Computed values

Task: estimate the r2SCAN result for NiAgAl₂ (space group #123).
Answer: unscreened intraband plasma energy 7.23 eV, minimum unscreened ħω_p over polarizations 7.09 eV, first (lowest) plasmon energy 16.43 eV, negative of the ratio of the real to the imaginary part of the permittivity at 633 nm 0.20, solar energy absorption of an opaque layer 36 % and luminous transmittance T_lum for a 10 nm thin film 25 %

Task: estimate the r2SCAN result for SrSn₂Ge₂ (space group #164).
Answer: unscreened intraband plasma energy 3.75 eV, minimum unscreened ħω_p over polarizations 1.43 eV, first (lowest) plasmon energy 13.39 eV, threshold photon energy ħω_ib for interband absorption 0.58 eV, solar energy absorption of an opaque layer 45 % and luminous transmittance T_lum for a 10 nm thin film 14 %

Task: estimate the r2SCAN result for SrGe (space group #63).
Answer: unscreened intraband plasma energy 2.18 eV, minimum unscreened ħω_p over polarizations 1.45 eV, first (lowest) plasmon energy 12.19 eV, solar energy absorption of an opaque layer 62 %, luminous transmittance T_lum for a 10 nm thin film 33 % and width of the photon-energy range with hyperbolic dispersion 0.14 eV

Q: What does r2SCAN give for SrPdIn (space group #12)?
A: The unscreened intraband plasma energy is 4.08 eV, the minimum unscreened ħω_p over polarizations is 2.55 eV, the first (lowest) plasmon energy is 10.25 eV, the negative of the ratio of the real to the imaginary part of the permittivity at 633 nm is 0.96, the solar energy absorption of an opaque layer is 36 % and the luminous transmittance T_lum for a 10 nm thin film is 42 %.

Q: What does r2SCAN give for Mg₅Pt₆Zn (space group #65)?
A: The unscreened intraband plasma energy is 6.92 eV, the minimum unscreened ħω_p over polarizations is 6.36 eV, the first (lowest) plasmon energy is 16.69 eV, the negative of the ratio of the real to the imaginary part of the permittivity at 633 nm is 0.55, the solar energy absorption of an opaque layer is 32 % and the luminous transmittance T_lum for a 10 nm thin film is 28 %.

Q: What does r2SCAN give for HfZr₂Au (space group #123)?
A: The unscreened intraband plasma energy is 3.37 eV, the minimum unscreened ħω_p over polarizations is 2.92 eV, the first (lowest) plasmon energy is 15.25 eV, the negative of the ratio of the real to the imaginary part of the permittivity at 633 nm is 0.20, the solar energy absorption of an opaque layer is 38 % and the luminous transmittance T_lum for a 10 nm thin film is 19 %.

Q: What does r²SCAN+rVV10 give for LaScSb (space group #129)?
A: The unscreened intraband plasma energy is 2.15 eV, the minimum unscreened ħω_p over polarizations is 1.82 eV, the first (lowest) plasmon energy is 13.93 eV, the solar energy absorption of an opaque layer is 57 %, the luminous transmittance T_lum for a 10 nm thin film is 43 % and the width of the photon-energy range with hyperbolic dispersion is 0.00 eV.

Q: What does r2SCAN give for Sc2Mg3Cu2 (space group Cmmm)?
A: The unscreened intraband plasma energy is 3.84 eV, the minimum unscreened ħω_p over polarizations is 2.87 eV, the first (lowest) plasmon energy is 12.31 eV, the negative of the ratio of the real to the imaginary part of the permittivity at 633 nm is 1.2, the solar energy absorption of an opaque layer is 28 % and the luminous transmittance T_lum for a 10 nm thin film is 32 %.

Task: estimate the r²SCAN+rVV10 result for La4Bi2N2Se (space group C2/m).
Answer: unscreened intraband plasma energy 2.02 eV, minimum unscreened ħω_p over polarizations 0.70 eV, first (lowest) plasmon energy 11.94 eV, solar energy absorption of an opaque layer 70 %, luminous transmittance T_lum for a 10 nm thin film 52 % and width of the photon-energy range with hyperbolic dispersion 0.39 eV

Q: What does r²SCAN+rVV10 give for LaPtBi₂ (space group #129)?
A: The unscreened intraband plasma energy is 4.53 eV, the minimum unscreened ħω_p over polarizations is 3.03 eV, the first (lowest) plasmon energy is 12.22 eV, the negative of the ratio of the real to the imaginary part of the permittivity at 633 nm is 0.33, the solar energy absorption of an opaque layer is 40 % and the luminous transmittance T_lum for a 10 nm thin film is 37 %.

Q: What does r2SCAN give for CeRhSb (space group #62)?
A: The unscreened intraband plasma energy is 1.89 eV, the minimum unscreened ħω_p over polarizations is 1.79 eV, the first (lowest) plasmon energy is 15.36 eV, the solar energy absorption of an opaque layer is 53 %, the luminous transmittance T_lum for a 10 nm thin film is 29 % and the width of the photon-energy range with hyperbolic dispersion is 0.00 eV.

Q: What does r2SCAN give for TaNiIrZn (space group #119)?
A: The unscreened intraband plasma energy is 1.76 eV, the first (lowest) plasmon energy is 16.87 eV, the solar energy absorption of an opaque layer is 44 %, the luminous transmittance T_lum for a 10 nm thin film is 14 %, the width of the photon-energy range with hyperbolic dispersion is 0.00 eV and the average interband dielectric loss factor ε″ over the 800–2500 nm band is 37.

Task: estimate the r2SCAN result for Sr₂Pt₅Si₄ (space group #69).
Answer: unscreened intraband plasma energy 3.98 eV, minimum unscreened ħω_p over polarizations 2.85 eV, first (lowest) plasmon energy 16.75 eV, negative of the ratio of the real to the imaginary part of the permittivity at 633 nm 0.20, solar energy absorption of an opaque layer 45 % and luminous transmittance T_lum for a 10 nm thin film 41 %

Task: estimate the r²SCAN+rVV10 result for La8As4P3S (space group R-3m).
Answer: unscreened intraband plasma energy 2.56 eV, first (lowest) plasmon energy 0.77 eV, transparency bandwidth above the plasmon resonance 0.35 eV, solar energy absorption of an opaque layer 68 %, luminous transmittance T_lum for a 10 nm thin film 49 % and width of the photon-energy range with hyperbolic dispersion 0.00 eV

Task: estimate the r²SCAN+rVV10 result for Ba2BiSe4 (space group Pbam).
Answer: unscreened intraband plasma energy 1.83 eV, minimum unscreened ħω_p over polarizations 1.34 eV, first (lowest) plasmon energy 1.59 eV, transparency bandwidth above the plasmon resonance 0.00 eV, solar energy absorption of an opaque layer 73 % and luminous transmittance T_lum for a 10 nm thin film 77 %

Q: What does r2SCAN give for Ta4ZnSiC2 (space group P-6m2)?
A: The unscreened intraband plasma energy is 2.73 eV, the first (lowest) plasmon energy is 21.39 eV, the solar energy absorption of an opaque layer is 44 %, the luminous transmittance T_lum for a 10 nm thin film is 25 %, the width of the photon-energy range with hyperbolic dispersion is 0.00 eV and the average interband dielectric loss factor ε″ over the 800–2500 nm band is 45.

Q: What does r2SCAN give for HfZrRh₂ (space group #63)?
A: The unscreened intraband plasma energy is 3.91 eV, the minimum unscreened ħω_p over polarizations is 2.32 eV, the first (lowest) plasmon energy is 12.29 eV, the negative of the ratio of the real to the imaginary part of the permittivity at 633 nm is 0.01, the solar energy absorption of an opaque layer is 44 % and the luminous transmittance T_lum for a 10 nm thin film is 27 %.

Task: estimate the r2SCAN result for CaGa₂Al (space group #63).
Answer: unscreened intraband plasma energy 4.78 eV, minimum unscreened ħω_p over polarizations 4.40 eV, first (lowest) plasmon energy 13.48 eV, solar energy absorption of an opaque layer 36 %, luminous transmittance T_lum for a 10 nm thin film 15 % and width of the photon-energy range with hyperbolic dispersion 0.00 eV

Task: estimate the r2SCAN result for Ca2Pd3Ge (space group R-3m).
Answer: unscreened intraband plasma energy 4.22 eV, minimum unscreened ħω_p over polarizations 3.53 eV, first (lowest) plasmon energy 10.62 eV, negative of the ratio of the real to the imaginary part of the permittivity at 633 nm 0.63, solar energy absorption of an opaque layer 37 % and luminous transmittance T_lum for a 10 nm thin film 35 %

Q: What does r2SCAN give for BaPdPt₂Ga₄ (space group #166)?
A: The unscreened intraband plasma energy is 4.78 eV, the minimum unscreened ħω_p over polarizations is 2.27 eV, the first (lowest) plasmon energy is 12.53 eV, the negative of the ratio of the real to the imaginary part of the permittivity at 633 nm is 0.69, the solar energy absorption of an opaque layer is 38 % and the luminous transmittance T_lum for a 10 nm thin film is 40 %.

Q: What does r2SCAN give for NaCrAsO (space group #51)?
A: The unscreened intraband plasma energy is 2.27 eV, the minimum unscreened ħω_p over polarizations is 0.93 eV, the first (lowest) plasmon energy is 7.47 eV, the solar energy absorption of an opaque layer is 67 %, the luminous transmittance T_lum for a 10 nm thin film is 50 % and the width of the photon-energy range with hyperbolic dispersion is 0.10 eV.

Task: estimate the r2SCAN result for Pd₅SbAs (space group #123).
Answer: unscreened intraband plasma energy 4.77 eV, minimum unscreened ħω_p over polarizations 4.62 eV, first (lowest) plasmon energy 19.16 eV, negative of the ratio of the real to the imaginary part of the permittivity at 633 nm 0.13, solar energy absorption of an opaque layer 41 % and luminous transmittance T_lum for a 10 nm thin film 26 %

Q: What does r2SCAN give for Rh₃Zn₄ (space group #148)?
A: The unscreened intraband plasma energy is 4.50 eV, the minimum unscreened ħω_p over polarizations is 4.33 eV, the first (lowest) plasmon energy is 13.72 eV, the negative of the ratio of the real to the imaginary part of the permittivity at 633 nm is 0.12, the solar energy absorption of an opaque layer is 41 % and the luminous transmittance T_lum for a 10 nm thin film is 24 %.

Q: What does r2SCAN give for Ca₂Ir₃InGa₄ (space group #115)?
A: The unscreened intraband plasma energy is 4.22 eV, the minimum unscreened ħω_p over polarizations is 2.82 eV, the first (lowest) plasmon energy is 14.24 eV, the negative of the ratio of the real to the imaginary part of the permittivity at 633 nm is 0.50, the solar energy absorption of an opaque layer is 35 % and the luminous transmittance T_lum for a 10 nm thin film is 28 %.

Q: What does r2SCAN give for Ca₂Zn₅Ge (space group #63)?
A: The unscreened intraband plasma energy is 3.76 eV, the minimum unscreened ħω_p over polarizations is 3.17 eV, the first (lowest) plasmon energy is 12.55 eV, the negative of the ratio of the real to the imaginary part of the permittivity at 633 nm is 0.19, the solar energy absorption of an opaque layer is 36 % and the luminous transmittance T_lum for a 10 nm thin film is 25 %.

Task: estimate the r2SCAN result for Y6GeSe5 (space group C2/m).
Answer: unscreened intraband plasma energy 4.56 eV, minimum unscreened ħω_p over polarizations 4.33 eV, first (lowest) plasmon energy 1.86 eV, transparency bandwidth above the plasmon resonance 0.00 eV, solar energy absorption of an opaque layer 47 % and luminous transmittance T_lum for a 10 nm thin film 70 %

Q: What does r2SCAN give for PrOs2 (space group P63/mmc)?
A: The unscreened intraband plasma energy is 3.89 eV, the minimum unscreened ħω_p over polarizations is 3.76 eV, the first (lowest) plasmon energy is 14.77 eV, the negative of the ratio of the real to the imaginary part of the permittivity at 633 nm is 0.13, the solar energy absorption of an opaque layer is 36 % and the luminous transmittance T_lum for a 10 nm thin film is 15 %.

Q: What does r2SCAN give for Sc₂MgAl₅ (space group #38)?
A: The unscreened intraband plasma energy is 4.45 eV, the minimum unscreened ħω_p over polarizations is 4.19 eV, the first (lowest) plasmon energy is 14.84 eV, the negative of the ratio of the real to the imaginary part of the permittivity at 633 nm is 0.01, the solar energy absorption of an opaque layer is 39 % and the luminous transmittance T_lum for a 10 nm thin film is 16 %.

Task: estimate the r²SCAN+rVV10 result for Y8GeAs3Te4 (space group R-3m).
Answer: unscreened intraband plasma energy 3.84 eV, minimum unscreened ħω_p over polarizations 3.21 eV, first (lowest) plasmon energy 16.03 eV, solar energy absorption of an opaque layer 63 %, luminous transmittance T_lum for a 10 nm thin film 52 % and width of the photon-energy range with hyperbolic dispersion 0.22 eV

Task: estimate the r2SCAN result for Y₅PtGa₂ (space group #55).
Answer: unscreened intraband plasma energy 1.98 eV, minimum unscreened ħω_p over polarizations 1.31 eV, first (lowest) plasmon energy 12.91 eV, negative of the ratio of the real to the imaginary part of the permittivity at 633 nm 0.16, solar energy absorption of an opaque layer 45 % and luminous transmittance T_lum for a 10 nm thin film 30 %

Task: estimate the r2SCAN result for V4Mo3Ru (space group P4/mmm).
Answer: unscreened intraband plasma energy 6.21 eV, first (lowest) plasmon energy 11.07 eV, negative of the ratio of the real to the imaginary part of the permittivity at 633 nm 0.01, solar energy absorption of an opaque layer 34 %, luminous transmittance T_lum for a 10 nm thin film 14 % and width of the photon-energy range with hyperbolic dispersion 0.00 eV

Q: What does r2SCAN give for Sr₂ZnGa₄Al₃ (space group #115)?
A: The unscreened intraband plasma energy is 4.51 eV, the minimum unscreened ħω_p over polarizations is 2.35 eV, the first (lowest) plasmon energy is 12.89 eV, the solar energy absorption of an opaque layer is 41 %, the luminous transmittance T_lum for a 10 nm thin film is 16 % and the width of the photon-energy range with hyperbolic dispersion is 0.15 eV.